Computed values

formula	system	theory	remark	vertical level above valence band of β-Ga2O3 (charge +1 to 0) [eV]	E(q = 0, geometry of q = +1) − E(q = 0, relaxed geometry) [eV]	vertical level above valence band of β-Ga2O3 (charge 0 to +1) [eV]	E(q = +1, geometry of q = 0) − E(q = +1, relaxed geometry) [eV]	ΔQ (+1/0) [amu^½ Å]
vacant oxygen site near the boundary between amorphous Al2O3 and the (-201) face of β-phase Ga2O3	1.1 Å into the amorphous Al2O3 from interface 1, at a site bonded to 3 Al	HSE	one site in one model; a metastable level; this method missed its lab check; includes rebonding	4.79	1.47	1.69	1.62	5.0